First-principles data

SrPd2Zn2 (I4/mmm) by r²SCAN+rVV10 -> density 7.45 g/cm³, cohesive energy 3.41 eV/atom, states at Fermi level 0.304 per eV per atom
rhombohedral ZnFe2RuO6 (R3) by DFT (r2SCAN) -> volume 10.3 Å³/atom